Computed values

When Sr_{Ca} in CCa2Co (I-42d, #122) (substituted fraction x = 1/12) is calculated with PBEsol, the substitutional energy is 0.28 eV. When Se_{Te} (site 1 of 2) in CdS2Te2Zn3 (P3m1, #156) (substituted fraction x = 1/8) is calculated with HSE06 (remark: doubtful: it includes the strain energy of another functional's geometry), the substitutional energy is -0.56 eV. When Al substituting for Si (next to 8 Mo and 2 Si) in tetragonal Mo5Si3 (I4/mcm) (1 in 18) is calculated with r2SCAN, the substitutional energy is 0.53 eV. When K_{La} in Al2CFe2La2 (C2/m, #12) (substituted fraction x = 1/8) is calculated with r²SCAN+rVV10+SOC, the substitutional energy is 3.06 eV. When Se substituting for P in HfTiAsP (P63mc) (1 in 8) is calculated with r²SCAN-L, the substitutional energy is 0.71 eV. When S_{O} in BaBi2O6 (P-31m, #162) (substituted fraction x = 1/18) is calculated with LDA (remark: doubtful: it includes the strain energy of another functional's geometry), the substitutional energy is 1.76 eV. We ran r2SCAN on Cd_{In} in InSSe (P21/c, #14) (substituted fraction x = 1/8) and found that its substitutional energy is 1.14 eV. When Pb_{Sr} in O4SnSr2 (P42/ncm, #138) (substituted fraction x = 1/8) is calculated with N12, the substitutional energy is 3.66 eV.